P6/mmm TaB2(0001) on Pmc21 ScAlN2(010) [wurtzite (10-10)] | r2SCAN+rVV10 | shortest interatomic distance across the interface 2.15 Å | interfacial dipole shift 3.07 eV
P impurity in Cu at T = 850 K | DFT-r2SCAN | free energy of grain boundary segregation -0.824 eV | E_seg at the most stable site -1.05 eV | misfit volume ΔV 1.30 Å³
Fe₂O₃(0001)/TeO₂(101) interface | r2SCAN+rVV10 | interface separation energy 1.32 J/m^2 | shortest interatomic distance across the interface 1.91 Å | interfacial dipole shift -0.0710 eV
monoclinic In₂Si₂O₇ (C2/m, No. 12) | DFT-r2SCAN | bulk elastic modulus 171 GPa
TiN(100)/BeSiN₂(100) contact | r2SCAN+rVV10 with HSE06 band edges (remark: this method failed a lab check: a barrier's change between two metals on one substrate) | Schottky barrier Φ_n 3.49 eV | Schottky barrier Φ_p 3.01 eV
CuSe₂(010)/Cu(100) interface, coincidence cell 4 | r2SCAN+rVV10 | interface separation energy 1.72 J/m^2 | shortest interatomic distance across the interface 2.29 Å | work function of CuSe₂ minus that of Cu 0.573 eV
Mo₃Te₄(011̄2)/NiGe(001) interface | r2SCAN+rVV10 | interface separation energy 0.929 J/m^2 | shortest interatomic distance across the interface 2.40 Å | work function of Mo₃Te₄ minus that of NiGe 0.545 eV
InGaN₂(110) [wurtzite (10-10)]/Cu₂CdSiSe₄(110) interface | r2SCAN+rVV10 | interface separation energy 0.834 J/m^2 | shortest interatomic distance across the interface 1.88 Å | interfacial dipole shift 0.118 eV